Calculated properties

Within MACE-MPA-0 (machine-learned potential), the (010) surface of W2Mo (space group Cmmm) (19.1 Å film) is found to have a surface energy per unit area of 3.68 J m⁻².

A 2D form of bismuth telluride (space group #166) (2 monolayers) was studied in r2SCAN+rVV10, where its E_vac − E_VBM equals 5.28 eV. Measurements on Bi2Te3 (R-3m) find an ionisation energy of 5.3 eV (photoemission threshold).

GaIn3Sb3P (space group #160) was studied in GGA-PBEsol (remark: doubtful), where its Hill shear modulus equals 23.99 GPa, its Hill Young's modulus EH equals 61.93 GPa, its νH equals 0.291, its estimated Vickers hardness (empirical correlation) equals 3.623 GPa, its longitudinal sound velocity vl (polycrystalline) equals 3.844 km/s and its polycrystalline transverse sound velocity equals 2.089 km/s.

Within GGA-PBEsol, a (11-20)-oriented HfTiCN surface (space group #160) (film 4.7 angstroms in thickness) (remark: doubtful: it includes the strain energy of another functional's geometry) is found to have a surface energy per unit area of 3.56 J m⁻².